DFT results

r²SCAN+rVV10 predicts that Mg2Ga2Se3S2 in P-3m1 has a 1D u_rms(Mg) at 298 K of 0.111 Å, a 1D u_rms(Ga) at 298 K of 0.102 Å, a 1D u_rms(Se) at 298 K of 0.097 Å and a 1D u_rms(S) at 298 K of 0.104 Å. r2SCAN meta-GGA gives orthorhombic N3PZn2 in Cmc21, #36 a ferroelectric switching barrier (upper bound) of 220 meV/atom, an upper bound on the polar well depth of 220 meV/atom, an upper limit of the intrinsic coercive field of 55.4 MV/cm and a total-energy difference E(nonpolar reference) − E(polar) of 220 meV/atom. r²SCAN+U and HSE06 predicts that monoclinic Ca2CrO7P in Cm, #8 has an ε∞ of 3.04, a phonon contribution to the static permittivity of 6.10, a refractive index (RI) of 1.74, a birefringence Δn of 0.042, an optical reflectivity at photon energies below Eg of 0.073 and an electronic polarizability of 14.7 Å³ per formula unit. r2SCAN meta-GGA gives cubic GePtTe in P213, #198 an atomic volume of 20.8 Å³/atom. HSE06 + SOC gives negative charge carriers (e⁻) in cubic ordered ZnTe0.75Se0.25 in P-43m, #215 a peak relaxation-time-normalized power factor at 300 K with S at least 100 μV K⁻¹ in absolute value of 2.9 ×10¹⁰ W/(m K² s). r²SCAN+rVV10 and r²SCAN gives tetragonal GeIn2S in I-42d, #122 a piezoelectric stress coefficient e33 maximized over crystal orientation of 0.17 C/m², a maximum longitudinal piezoelectric strain coefficient of 2.7 pC/N, a largest shear component of the piezoelectric strain tensor of 5.6 pC/N, a hydrostatic d coefficient magnitude of 0.0 pC/N, a longitudinal piezoelectric g constant maximised over direction of 18.0 mV m/N and a highest electromechanical coupling constant K² (thickness mode) of 0.2 %. r2SCAN meta-GGA predicts that Na2YbGeO4 in I-42m (at 300 K) has a median heat-carrier MFP of 31 nm, a median phonon group velocity (heat-carrying modes) of 2.2 km s⁻¹ and a thermal-conductivity-weighted median phonon lifetime of 14 ps. r2SCAN meta-GGA predicts that orthorhombic BeHgTe2 in Pna21, #33 has a Kurtz–Perry effective second-harmonic generation coefficient dKP of 56.7 pm/V, a maximum second-order NLO coefficient d for co-polarized fundamental and SH waves of 120 pm/V and a nonlinear optical Miller delta δM of 0.103 pm/V.